EDIP (force field) run on Si-III, +1% (001) biaxial strain finished: strain energy = 0.625 meV atom⁻¹, ⟨σ_∥⟩ (tension positive) = 0.536 GPa
rigid-ion Morse (force field) run on cubic BaTiO3 [Pm-3m], +3% biaxial strain in the (001) plane, other dimensions held finished: strain energy = 23.25 meV atom⁻¹, ⟨σ_∥⟩ (tension positive) = 8.926 GPa
r²SCAN+SOC run on zinc tin antimonide ZnSnSb2 [P-4m2] finished: volume = 31.5 Å3/atom
r²SCAN run on ordered Ga0.5Al0.5N [Cm] finished: lattice parameter a = 11.54 Å, b = 3.144 Å, unit-cell edge length c = 7.453 Å, density = 4.755 g/cm³, average distance from each atom to its closest neighbor = 1.902 Å, conventional-cell β = 104.9 °
GGA-PBE run on magnesium cadmium zinc sulfide MgCdZn6S8 [P-42m] finished: volume = 21.2 Å3/atom
GGA-PBEsol run on yttrium gallium scandium nitride YGaScN3 [Cm] finished: computed direct gap E_g,dir = 2.505 eV
GGA-PBE run on Zr3Mn2Ga6 intermetallic [Pmmn] finished: maximum site-projected spin moment = 2.330 μ_B
PET-MAD-S 1.6 (machine-learned potential) run on indium gallium aluminum arsenide In4GaAlAs6 [P3m1] finished: VRH shear modulus G = 29.57 GPa, polycrystalline Young's modulus (Hill) = 76.03 GPa, C11 = 99.69 GPa, C12 = 43.58 GPa, C13 = 30.28 GPa, C33 = 125.0 GPa